DFT results

* TaTlOI₄ in C2/m, No. 12: r²SCAN+rVV10 formation energy -1.11 eV per atom
* Pt₂LaB in P6₂22, No. 180: r²SCAN+rVV10 formation energy -0.99 eV per atom
* VNa₃SeS₃ in Cmc2₁, No. 36: r²SCAN+rVV10 formation energy -1.19 eV per atom
* Be₃ZnKF₉ in P6̄c2, No. 188: r2SCAN meta-GGA formation energy -3.28 eV per atom